Calculated properties

Within mBJ, B3 In1 N2 P2 (Pmm2) (-1.5% biaxial strain in the (010) plane) is found to have a median energy of the optical transitions of 2.598 eV. Cr1 Ir1 Ni1 Ta1 (Pmmm) was studied in GGA-PBEsol, where its density equals 15.19 g/cm³, its mean distance to the nearest neighbour equals 2.634 Å, its lattice constant a equals 3.679 Å, its lattice constant b equals 3.771 Å, its lattice constant c equals 3.812 Å and its mean distance from the Cr site to its 12 nearest neighbours equals 2.655 Å.